- trigonal AlSbSiB₃N₃Te (P3, No. 143): hybrid DFT (HSE06) calculated band gap 1.07 eV
- rhombohedral CsCdP₇ (R3, No. 146): r²SCANh, of the electrons alone, at long wavelengths linear birefringence 0.411, refr. index 2.174
- hexagonal Al₃O₃N (P6₃/m, No. 176): hybrid DFT (HSE06) heat of formation -2.57 eV per atom
- orthorhombic PClF₄ (Cmcm, No. 63): the Bethe-Salpeter equation for an X-ray absorption spectrum (on r²SCAN's bands) BSE absorption cross-section at the first P K-edge peak 0.74 Mb
- (100)-oriented cubic Lu₂FeCo₃ surface (P4₃32, No. 212): DFT (r2SCAN) surface formation energy 1.89 J m-2
- Sr2ScSbO6 (P21/c): r²SCAN, without spin-orbit coupling, over all directions electron effective mass 0.66 m_0
- (011)-oriented triclinic NbSbF₁₀ surface (P1̄, No. 2): r²SCAN+rVV10 surface formation energy 0.15 J m-2
- (112)-oriented orthorhombic ordered HgAs₁.₅P₀.₅ surface (P2₁2₁2₁, No. 19): DFT (r2SCAN) (remark: may be polar) surface formation energy 0.39 J m-2